First-principles data

We ran DD-PBE0 on HSE06 geometries on the Zn_Si–Va_Si center in diamond cubic elemental silicon (charge -2, spin 1, about C3v symmetry, nucleus: Si with 4 Si at 2.36 to 2.37 Å, 3.99 Å from the atom with the most spin, mean of 3 alike) (remark: the isotropic part lacks core polarization) and found that its isotropic ²⁹Si hyperfine coupling a is -10.2 MHz and its axial ²⁹Si hyperfine coupling b (A∥ = a + 2b) is -1.50 MHz.